With HSE, we obtain for the complex formed by B on the Ga site and Li on the Ga site in gallium nitride (GaN) (total spin moment of 0 μB in the 0 charge state and 1 μB in the -1 charge state) (remark: the same atoms are lower as another defect) a (0/-) acceptor level above the valence band of 0.71 eV and a (0/-) acceptor level below the conduction band of 2.50 eV.
Calculations on the complex formed by Zr on the Si site and an interstitial H atom in low quartz (SiO$_{2}$) (μ$_{tot}$(q = 0) = 1 μB, μ$_{tot}$(q = -1) = 0 μB, q = -1 in a metastable atomic configuration) with r²SCAN (remark: one charge is never the lowest (negative U); this method missed its lab check) yield a (0/-) acceptor level above the valence band of 4.64 eV and a (0/-) acceptor level below the conduction band of 1.97 eV.
With HSE, we obtain for K on the Zr site in ordered Hf$_{0.5}$Zr$_{0.5}$O$_{2}$ [P2$_{1}$] (alloy with ordered site occupancies) (remark: the host's gap may be too narrow) a (+/-) transition level above the valence band of 1.21 eV and a (+/-) transition level below the conduction band of 4.53 eV.
Calculations on N on O's site in amorphous In-Ga oxide (In:Ga = 1:5) (at an O site originally bonded to Ga at 1.86 Å, Ga at 1.89 Å, In at 2.08 Å) with r²SCAN (remark: a learned potential made the glass; not checked against measurements, and a related check on crystals missed; one site in one model; includes a lasting rearrangement of the glass) yield a (+/-) transition level above the valence band of 0.86 eV.
With HISS, we obtain for Se on O's site in β-Ga2O3 [C2/m] (on the O site with 3 Ga neighbours at a mean 1.91 Å, net spin 1 μB at charge +3 and 0 μB at charge +2) (remark: one charge is never the lowest (negative U); this method missed its lab check) a (3+/2+) triple donor level above the valence band of 1.26 eV and a (3+/2+) triple donor level below the conduction band of 4.13 eV.
Calculations on Ag on the Sn site in rutile SnO$_{2}$ [P4$_{2}$/mnm] (total spin moment of 0 μB in the +1 charge state and 1 μB in the 0 charge state) with HISS (remark: this method missed its lab check) yield a (+/0) donor level above the valence band of 1.18 eV and a (+/0) donor level below the conduction band of 2.87 eV.
Calculations on a vacancy of Ge in alpha-quartz GeO2 [P3121] (net spin 1 μB at charge -1 and 0 μB at charge -2, in a metastable form at charge -1) with HISS (remark: one charge is never the lowest (negative U); this method missed its lab check) yield a (-/2-) double acceptor level above the valence band of 4.30 eV and a (-/2-) double acceptor level below the conduction band of 2.61 eV.
Calculations on the complex formed by Cu on the Ga site and Ga on the As site in gallium arsenide (GaAs) (charge-state-specific ground-state geometry) with DD-r2SCAN yield a (-/2-) double acceptor level above the valence band of 0.66 eV, a rate of change with pressure of E$_{T}$ − E$_{V}$ for the (-1/-2) level of 13 meV/GPa and a pressure coefficient of the energy separation from the (-1/-2) level up to the CBM of 100 meV/GPa.
With r2SCAN+rVV10 on r2SCAN geometries, we obtain for an extra Ga atom in amorphous SiO$_{2}$ with one OH group per six Si (mean over the most stable site of each cell) (remark: not checked against measurements; the glass is a bond-switching model) a (3+/+) transition level above the valence band of 0.58 eV and a (+/0) donor level above the valence band of 4.31 eV.
Calculations on Au on the Zn site in ordered ZnSe$_{0.25}$S$_{0.75}$ [P-43m] (alloy with ordered site occupancies) with r2SCAN with HSE06 band edges + a polaron self-interaction correction (remark: spin-orbit coupling matters here, and is left out; less sure for a partly filled d or f shell; the host's gap may be too narrow; this method missed its lab check) yield a (0/-) acceptor level above the valence band of 1.20 eV and a (0/-) acceptor level below the conduction band of 1.84 eV.
Calculations on an interstitial W atom in rhombohedral BaTiO$_{3}$ with DD-RSH-CAM (remark: a lower state may be missing; spin-orbit coupling matters here, and is left out; less sure for a partly filled d or f shell; the guest may have taken a host atom's site; this method missed its lab check) yield a (3+/2+) triple donor level above the valence band of 3.57 eV and a (3+/2+) triple donor level below the conduction band of 1.62 eV.
With r²SCAN, we obtain for the complex formed by C on the O site and Y on the Zr site in monoclinic ZrO$_{2}$ (charge-state-specific ground-state geometry) (remark: not checked against measurements) a (2+/0) transition level above the valence band of 2.42 eV, a rate of change with pressure of E$_{T}$ − E$_{V}$ for the (+2/0) level of 24 meV/GPa and a pressure coefficient of the energy separation from the (+2/0) level up to the CBM of -24 meV/GPa.
With HSE, we obtain for P on C's site next to Sc on Si's site in 4H-SiC [P63mc] (on the quasi-cubic site of C and the quasi-cubic site of Si, net spin 1 μB at charge +1 and 0 μB at charge 0) a (+/0) donor level above the valence band of 0.30 eV and a (+/0) donor level below the conduction band of 2.84 eV.
With DD-RSH-CAM, we obtain for an interstitial Ag atom in BN [F-43m] (remark: a lower state may be missing; not converged with the cell's size; less sure for a partly filled d or f shell; this method missed its lab check) a (3+/2+) triple donor level above the valence band of 0.43 eV and a (3+/2+) triple donor level below the conduction band of 6.11 eV.
Calculations on an interstitial Au atom in ordered AlSb$_{0.5}$As$_{0.5}$ [P-4m2] (alloy with ordered site occupancies) with r2SCAN+rVV10 with HSE06 band edges (remark: a lower state may be missing; spin-orbit coupling matters here, and is left out; less sure for a partly filled d or f shell) yield a (+/-) transition level above the valence band of 1.02 eV and a (+/-) transition level below the conduction band of 0.31 eV.
With HSE, we obtain for Ti on the Al site in aluminum arsenide (AlAs) (total spin moment of 1 μB in the 0 charge state and 2 μB in the -1 charge state) a (0/-) acceptor level above the valence band of 1.68 eV and a (0/-) acceptor level below the conduction band of 0.40 eV.